DFT results

crystal  space group  method  magnetization M [μB per atom]
CaOsO2Te  P4/mmm  DFT (PBE)  0.03